{"formula": "reaction Ru(chd)(CO)3* → Ru(cyclo[CH2CHCHCHCHCH])(CO)3* + H* on Ru(10-11)", "case": "chd: 1,3-cyclohexadiene", "xc": "rev-vdW-DF2", "C–H distance in the transition state, breaking bond [Å]": 1.50, "magnitude of the imaginary frequency at the transition state in the rigid-slab approximation [cm⁻¹]": 870, "net adsorbate charge at the transition state from Bader analysis [e]": -1.29, "ΔZPE‡ (forward) [eV]": -0.15}